Calculated properties

formula & symmetry & system & theory & remark & result & experimental value \\
\hline
KMgAgS$_2$ & P2/c & - & DFT (LDA) & - & computed largest energy gap near the Fermi level 2.098 eV; computed E$_{gap}$ (HOMO-LUMO) 2.098 eV & - \\
Bi2S2Se & - & sheet & HISS & - & computed largest energy gap near the Fermi level 1.913 eV; computed E$_{gap}$ (HOMO-LUMO) 1.913 eV & - \\
Cs$_4$AuH$_3$ & Pmmm & Hg-on-Au substitution, 1 in 4 & r2SCAN+SOC & - & computed largest energy gap near the Fermi level 1.499 eV; computed E$_{gap}$ (HOMO-LUMO) 0.000 eV & - \\
In$_5$Ga$_2$P$_4$As$_3$ & Cm & - & DFT-HSE06 & - & computed largest energy gap near the Fermi level 1.032 eV; computed E$_{gap}$ (HOMO-LUMO) 1.032 eV & - \\
In$_5$Ga$_3$Se$_4$S$_4$ & P1 & - & HSE06+D3(BJ) & - & computed largest energy gap near the Fermi level 1.617 eV; computed E$_{gap}$ (HOMO-LUMO) 1.617 eV & - \\
WMo2Te6 & P-6m2 & - & SCAN0 & - & computed largest energy gap near the Fermi level 2.090 eV; computed E$_{gap}$ (HOMO-LUMO) 2.090 eV & - \\
TeO$_3$ & - & N-on-O substitution in a sheet, 1 in 24 & DFT-HSE06 & - & computed largest energy gap near the Fermi level 3.220 eV; computed E$_{gap}$ (HOMO-LUMO) 3.220 eV; total magnetic moment per cell 1 μB; largest single-site spin moment (m$_{max}$) 0.646 μB & - \\
Pb3SSe2 & P-1 & - & TPSSh & - & computed largest energy gap near the Fermi level 0.806 eV; computed E$_{gap}$ (HOMO-LUMO) 0.806 eV & - \\
LiLa$_2$RuO$_6$ & P2$_1$/c & neutral H in an interstitial position, 40-atom cell & HISS & not the ground state; doubtful & computed largest energy gap near the Fermi level 1.998 eV & - \\
FeAlF$_6$ & P$\bar{3}$1c & - & DFT-HSE06 & - & computed largest energy gap near the Fermi level 5.521 eV; computed E$_{gap}$ (HOMO-LUMO) 5.521 eV; largest single-site spin moment (m$_{max}$) 4.301 μB & - \\
Sb3AsS6 & - & Te substituting for S (site 4 of 6) in a sheet, 1 in 18 & TASK & - & computed largest energy gap near the Fermi level 1.645 eV; computed E$_{gap}$ (HOMO-LUMO) 1.645 eV & - \\
NiV2O6 & Amm2 & Sn substituting for V (7-fold site), 1 in 8 & DFT-HSE06 & - & computed largest energy gap near the Fermi level 1.261 eV; computed E$_{gap}$ (HOMO-LUMO) 0.679 eV; total magnetic moment per cell 7 μB; largest single-site spin moment (m$_{max}$) 1.701 μB & - \\
Ga$_4$AsSb$_3$ & Cm & Al-on-Ga substitution (site 2 of 6), 12.5% Al & DFT-HSE06 & - & computed largest energy gap near the Fermi level 0.811 eV; computed E$_{gap}$ (HOMO-LUMO) 0.811 eV & undoped GaAs0.25Sb0.75 (alloy, F-43m): band gap 0.68 eV (polycrystal, 300 K, optical) \\
Ca$_8$Y$_{15}$PbO$_{32}$ & R$\bar{3}$m & - & DFT-HSE06 & - & computed largest energy gap near the Fermi level 2.725 eV; computed E$_{gap}$ (HOMO-LUMO) 1.078 eV; largest single-site spin moment (m$_{max}$) 0.218 μB & - \\
In2GaAl2N5 & I-4m2 & neutral Al vacancy, 50-atom cell & DFT-HSE06 & - & computed largest energy gap near the Fermi level 0.660 eV; computed E$_{gap}$ (HOMO-LUMO) 0.660 eV; total magnetic moment per cell 3 μB; largest single-site spin moment (m$_{max}$) 0.625 μB & - \\
La$_3$NbO$_7$ & Cmcm & - & PBE0 & - & computed largest energy gap near the Fermi level 5.227 eV; computed E$_{gap}$ (HOMO-LUMO) 5.227 eV & La3NbO7 (phase not stated): band gap 3.9 eV (powder) \\
R-Nb$_2$O$_5$ & C2/m & - & HISS & - & computed largest energy gap near the Fermi level 4.454 eV; computed E$_{gap}$ (HOMO-LUMO) 4.454 eV & Nb2O5 (phase not stated): band gap 3.49 eV (approximate) \\
TiVO4 & Pca21 & Cr substituting for V, 12.5% Cr & DFT-HSE06 & doubtful: the cells may differ in a second way, such as a distortion that only some of them made, so their differences needn't come from the stated change & computed largest energy gap near the Fermi level 2.402 eV; computed E$_{gap}$ (HOMO-LUMO) 2.402 eV & - \\
Na$_2$Mn$_3$Cl$_8$ & R$\bar{3}$m & Br-on-Cl substitution (3-fold site), 1 in 16 & MN15 & - & computed largest energy gap near the Fermi level 6.508 eV; computed E$_{gap}$ (HOMO-LUMO) 6.508 eV; total magnetic moment per cell 30 μB; largest single-site spin moment (m$_{max}$) 4.583 μB & - \\
ScZn3AlO6 & R3m & neutral O vacancy (site 2 of 6), 33-atom cell & DFT-PBEsol & - & computed largest energy gap near the Fermi level 2.448 eV; computed E$_{gap}$ (HOMO-LUMO) 2.448 eV & - \\
Ag$_2$W$_2$O$_7$ & P$\bar{1}$ & Co-on-Ag substitution (site 1 of 2), 1 in 8 & DFT-r2SCAN & - & computed largest energy gap near the Fermi level 0.941 eV; computed E$_{gap}$ (HOMO-LUMO) 0.000 eV & - \\
In$_5$PAs$_2$Sb$_2$ & Imm2 & - & HSE12 & - & computed largest energy gap near the Fermi level 0.625 eV; computed E$_{gap}$ (HOMO-LUMO) 0.625 eV & - \\
CsLiHgTe$_2$ & I$\bar{4}$m2 & Au-on-Hg substitution, 1 in 5 & DFT-PBEsol & - & computed largest energy gap near the Fermi level 0.778 eV; computed E$_{gap}$ (HOMO-LUMO) 0.000 eV & - \\
La4SSe5 & Immm & neutral Se vacancy (site 1 of 2), 30-atom cell & DFT-r2SCAN & doubtful: the moment doesn't fit the electron count, so bands are partly filled on this k-mesh & computed largest energy gap near the Fermi level 1.083 eV; computed E$_{gap}$ (HOMO-LUMO) 0.000 eV & - \\